Formula & Symmetry & Case & Theory & Remark & Result & observed \\
\hline
Cd$_{3}$ZnS$_{2}$Te$_{2}$ & P3m1, no. 156 & - & r2SCAN meta-GGA & - & lowest Γ-point phonon frequency excluding acoustic modes (imaginary reported as negative) 24.13 cm-1 & - \\
titanium(IV) nitride (Ti$_{3}$N$_{4}$) & C2/m, no. 12 & - & AM05 & doubtful: the gap is so narrow that the bands may be inverted & CBM effective mass 0.52 m_e & - \\
Sc$_{4}$InB$_{2}$S & P$\bar{6}$m2, no. 187 & - & PET-MAD-S 1.6 (machine-learned potential) & - & ΔH$_{f}$ -0.8 eV/atom & - \\
TiNbGe & Pmm2 & - & HISS & - & density of states within about 0.2 eV of the Fermi energy 0.384 states/eV per atom & - \\
Sc2CSb & P63/mmc & - & HSE06 hybrid DFT & - & lowest Γ-point phonon frequency excluding acoustic modes (imaginary reported as negative) 60.03 cm-1 & - \\
Ga$_{2}$GeO$_{5}$ & Cmcm, no. 63 & - & r2SCAN+D3(BJ) & - & calculated direct gap E$_{g}$,dir 3.661 eV & - \\
ZrTi$_{2}$Se$_{6}$ (zirconium titanium selenide) & R$\bar{3}$, no. 148 & +4.5% equibiaxial strain in (0001) & r2SCAN+D3(BJ) & - & elastic strain energy 37.31 meV/atom; average in-plane normal stress (+ tensile, − compressive) 5.454 GPa & - \\
AlInN2 & P-4m2 & - & r2SCANh & - & calculated direct gap E$_{g}$,dir 2.192 eV & Al0.5In0.5N (alloy, wurtzite, P63mc): optical gap 2.56 eV (film, sputtered on sapphire, degenerate n-type 10^20-10^21 cm-3, Burstein-Moss shifted) \\
Ga$_{2}$Al$_{2}$N$_{3}$P & Cmm2, no. 35 & - & r2SCAN meta-GGA & without LO-TO splitting & highest optical phonon frequency at Γ 612 cm-1 & - \\
InGaAlBAs$_{2}$N$_{2}$ & P1, no. 1 & - & optB88-vdW & doubtful: it includes the strain energy of another functional's geometry & ΔH$_{f}$ -0.4 eV/atom & - \\
OsC$_{4}$O$_{4}$ & Ibam, no. 72 & - & r2SCAN+rVV10 & without LO-TO splitting & highest optical phonon frequency at Γ 2183 cm-1 & - \\
purple plague (AuAl$_{2}$) & - & -0.5% equibiaxial strain in (111) & HSEsol+SOC & - & density of states within about 0.2 eV of the Fermi energy 0.254 states/eV per atom; average Fermi velocity 11.64 10⁵ m/s; elastic strain energy 0.299 meV/atom; average in-plane normal stress (+ tensile, − compressive) -0.705 GPa & - \\